Simulation summary

| compound | space group | system | functional | remark | result | lab value |
|---|---|---|---|---|---|---|
| Au2CuIn(100) | #139 | 4.2 Å film | r2SCAN | - | surface energy γ 0.8 J m-2 | - |
| Sc5SbSe4(100) | #71 | 11.0 Å film | PBEsol | - | surface energy γ 0.5 J m-2 | - |
| La2Rh3Au | #166 | substitutional Ag on the Rh site, 1 in 12 | r2SCAN+SOC | - | electronic DOS in a window of about ±0.4 eV centered on the Fermi energy 0.622 states/eV per atom | - |
| ilmenite NiTiO3 | - | substitutional Rh on the Ni site, 1 in 8 | r2SCAN+rVV10 | not the ground state | calculated max. energy gap near EF 1.379 eV; calculated occupied-unoccupied gap 0.000 eV | - |
| Au2Cu3Al2 | - | (001) thin film, about 13 Å thick (on the ordered crystal's own axes) | HSE06 | - | electronic DOS in a window of about ±0.2 eV centered on the Fermi energy 0.318 states/eV per atom | - |
| Cu2SiSe3 | #44 | neutral vacancy on the Se sublattice (next to 3 Cu and 1 Si), 30-atom cell | HSEsol | - | electronic DOS in a window of about ±0.4 eV centered on the Fermi energy 0.014 states/eV per atom | - |
| Rh4Al3GaGe2 | Cm | - | PET-OMat-S (machine-learned potential) | - | E_f -0.6 eV per atom | - |
| Sc2S3 | R-3 | neutral Sc vacancy (site 3 of 3), 30-atom cell | DD-PBE0 | doubtful: a hybrid seldom loses a moment, so this one has probably kept a false state from its start | calculated max. energy gap near EF 1.727 eV; calculated occupied-unoccupied gap 0.000 eV; M_tot per cell 0.000 μB; maximum site-projected spin moment 0.000 μB | undoped Sc2S3 (Fddd): band gap 2.8 eV |
| MnCoB2(010) | #26 | 7.9 Å film | PBEsol | - | surface energy γ 3.4 J m-2 | - |
| La3GeS2(11-20) | #164 | 8.5 Å film | HSE06 | - | calculated bandgap energy 0.0 eV | - |
| Hf6AlN(11-20) | #148 | 4.1 Å film | PBEsol | - | surface energy γ 2.1 J m-2 | - |
| HfSiC2(010) | #26 | 12.4 Å film | r2SCAN | - | ionisation energy 3.6 eV | - |
| In2PSb | #11 | - | r2SCAN | - | mean atomic volume 24 Å3/atom | - |
| Sc5GeSe5 | #12 | - | r2SCAN | - | incompressibility 73 GPa | - |
| HfGe2 | Cmcm | (100) surface, 7.6 Å film | PBEsol | - | surface energy γ 1.8 J m-2 | - |
| NiAuIn4 | #123 | - | r2SCAN | - | lattice parameter a 4.450 angstrom; c-axis length 6.503 angstrom | - |
| La2C2N4O | #15 | substitutional P on the O site, 1 in 6 | MS0 | doubtful: it includes the strain energy of another functional's geometry | substitutional energy 7.2 eV | - |
| beta-InSe | #194 | substitutional Re on the Se site, 6.25% Re | MVS | - | M_tot per cell 3 μB; maximum site-projected spin moment 2.350 μB | - |
| WO2Cl2 | - | substitutional S on the Cl site in a sheet, 12.5% S | HISS | doubtful | calculated max. energy gap near EF 1.756 eV | - |
| NiAlO4 | #47 | - | MACE-MPA-0 (machine-learned potential) | - | maximum zone-centre phonon frequency ω_max of the modelled cell 602.1 cm-1 | - |
| La2CuZnSi2(11-20) | #187 | 8.3 Å film | r2SCAN | - | surface energy γ 1.3 J m-2 | - |
| Y5InAl2 | #69 | neutral Y-on-In antisite, 32-atom cell | r2SCAN | - | mean outward relaxation of the nearest neighbours around the defect 0.091 angstrom; maximum atomic displacement in the host lattice 0.160 angstrom | - |
| CoCu(10-11) | #166 | 6.4 Å film | HISS | doubtful: the run may have ended in a false, metastable or unconverged electronic or spin state | net magnetic moment μ 1.0 μB per atom | - |
| LaRhP(11-20) | #194 | 6.1 Å film | MS1 | - | electronic DOS in a window of about ±0.2 eV centered on the Fermi energy 0.951 states/eV per atom | - |
| Ta2Te3 | - | substitutional Se on the Te site (site 1 of 3) in a sheet, 1 in 18 | PBEsol | - | electronic DOS in a window of about ±0.4 eV centered on the Fermi energy 0.372 states/eV per atom | - |
| ZrSn2Se6 | #162 | free-standing 2D crystal, 1 layer | r2SCAN | - | E_vac − E_CBM 5.8 eV | - |
| NbPt5Pd2 | #139 | neutral Pt-on-Nb antisite, 32-atom cell, from the pure elements | PBEsol | - | energy of formation 2.7 eV | - |
| CrAl4 | - | (101) thin film, about 12 Å thick ({215} on the underlying tetragonal axes), with Au for the outermost Al | HSE06 | - | net magnetic moment μ 0.6 μB per atom | - |
| Ga8P5As3 | R3m | neutral P vacancy (site 4 of 5), 48-atom cell, from the pure elements | PBEsol | - | energy of formation 3.4 eV | - |
| Au8Ag3Al2 | #65 | - | N12 | - | electronic DOS in a window of about ±0.4 eV centered on the Fermi energy 0.299 states/eV per atom | - |
| alpha-GeSe | Pnma | Cd substituting for Ge, 1 in 16 | LDA | - | calculated max. energy gap near EF 0.629 eV; calculated occupied-unoccupied gap 0.629 eV | undoped GeSe (orthorhombic distorted rocksalt, Pnma): band gap 1.1 eV |
| Ca2CuO3 | #71 | substitutional Y on the Ca site, 10% Y | r2SCAN | - | lattice parameter a 3.235 angstrom; length of lattice vector b 3.788 angstrom; c-axis length 12.18 angstrom; average distance from the dopant site to its 7 nearest neighbors 2.372 angstrom; per-atom volume change ΔV/V0 0.386 % | - |